With SevenNet-l3i5 (machine-learned potential), we obtain for rock-salt BaO (Fm-3m) a V/N of 22.1 Å³ per atom.
Calculations on AsO₈PY₂ (I-4m2, no. 119) with MACE-MPA-0+D3(BJ) (machine-learned potential) yield an elastic Debye temperature θD of 511.7 K.
Calculations on a nanosheet of vulcanite (copper(II) telluride) (3-layer slab) with PBEsol+D3(BJ) yield a work function φ of 4.41 eV.
With DFT-LDA, we obtain for a (001) slab of rocksalt lead(II) telluride (9.7 Å slab) a calculated direct band gap of 0.683 eV. When bulk PbTe (rocksalt, Fm-3m) is measured, the smallest direct gap is 0.32 eV (300 K, direct).
With MS2, we obtain for BCaGeP (P4/nmm, no. 129) a density of states within about 0.2 eV of the Fermi energy of 0.255 states/eV per atom.
Calculations on In₂SeTe (R3m, no. 160) with MACE-MPA-0+D3(BJ) (machine-learned potential) yield a V/N of 32.6 Å³ per atom.
With DFT (PBE), we obtain for a nanosheet of Pt₂S₃Se₃Sn a calculated max. energy gap near EF of 1.167 eV and a calculated ε(lowest unoccupied) − ε(highest occupied) of 1.167 eV.
Calculations on PbSnSTe (R3m) with PET-MAD-S 1.6 (machine-learned potential) yield a formation energy per atom of -0.45 eV per atom.
Calculations on a (0001) slab of C₂Zr₃ (R-3c, no. 167) (5.4 Å slab) with DFT (PBEsol) yield a density of states within about 0.4 eV of the Fermi energy of 0.969 states/eV per atom.
With DFT (PBEsol), we obtain for a neutral Re vacancy in W3Re (Pm-3n) (32-atom cell, Re-rich) an energy of formation of 3.97 eV.
Calculations on L12 LaPd3 (Pm-3m) with rev-vdW-DF2 (remark: doubtful) yield a density of states within about 0.2 eV of the Fermi energy of 0.236 states/eV per atom.
With DFT (PBE), we obtain for GeO₄Sn (Cmmm, no. 65) a V/N of 11.2 Å³ per atom.
Calculations on Bi2Sb2SeTe5 (Cm) with PBE+D3(BJ) yield a formation energy per atom of -0.20 eV per atom.
Calculations on As₄I₃P₃ (Cm, no. 8) with PBE+D4 (remark: doubtful: it includes the strain energy of another functional's geometry) yield a formation energy per atom of -0.09 eV per atom.
Calculations on a nanosheet of HfSSe₅Sn₂ (Cm, no. 8) (1-layer) with SevenNet-l3i5+D3(BJ) (machine-learned potential) yield a cleavage energy Ecl of 0.37 J m⁻².
With r2SCAN meta-GGA, we obtain for the (110) surface of Mg3La (Fm-3m) (10.5 Å film) (remark: doubtful: it includes the strain energy of another functional's geometry) a specific surface energy of 0.92 J m⁻².
Calculations on AsGa₅P₄ (Cm, no. 8) with DFT (PBEsol) yield a directionally averaged hole effective mass (harmonic mean) of 0.183 m_0, a G_VRH of 51.01 GPa, an E_Hill of 126.7 GPa, a Poisson's ratio from the Hill-averaged bulk and shear moduli of 0.241 and a hardness (Vickers, empirical estimate) of 7.703 GPa.
Calculations on a sheet of Ge5SiAsP5 (Cm) (3 layers) with PBE+D3(BJ) (remark: doubtful) yield an E_vac − E_CBM of 4.37 eV.
With DFT (PBE), we obtain for a (010) slab of titanium monosilicide (TiSi) (Cmmm, no. 65) (8.3 Å slab) a work function φ of 3.54 eV.
Calculations on Cd₂MgO₆Zn₃ (P31m, no. 157) with r2SCAN meta-GGA yield a calculated band gap Eg of 1.13 eV.
With r2SCAN meta-GGA, we obtain for a neutral vacant tin site (Va_{Sn}) in Li₅Sn₂ (R-3m, no. 166) (28 atoms per supercell) an average outward movement of the atoms coordinating the defect site of 0.057 Å and a largest displacement of a host atom of 0.238 Å.
Calculations on a neutral vacant titanium site (Va_{Ti}) in hafnium titanate (HfTiO₄) (Pc, no. 7) (24 atoms per supercell) with AM05 yield a net μ_spin per cell of 4 μ_B and a largest single-site spin moment (m_max) of 0.827 μ_B.
Calculations on carborundum (SiC) (P3m1, no. 156) with DFT (PBE) yield an a-axis lattice constant of 3.099 Å, a unit cell dimension c of 7.869 Å, a mass density of 3.052 g/cm^3, an average nearest-neighbor distance ⟨dNN⟩ of 1.807 Å and a separation of the closest pair of atoms of 1.620 Å. Experimentally, SiC (α (hexagonal), P63mc) has a density of 3.21 g/cm³.
With PET-MAD-S 1.6 (machine-learned potential), we obtain for a (110) slab of CuAu-type BiLi (4.7 Å slab) a specific surface energy of 0.31 J m⁻².